Computed values

formula; space group; functional; mass per unit volume [g/cm3]; mean NN distance [angstrom]; unit-cell parameter a [angstrom]; c [angstrom]; Si-site bond length averaged over the 4 nearest neighbours [angstrom]; experiment
La3AgSiS7; P63; r2SCAN meta-GGA; 4.661; 2.430; 10.48; 5.816; 2.129; a = 10.421 Å (hexagonal)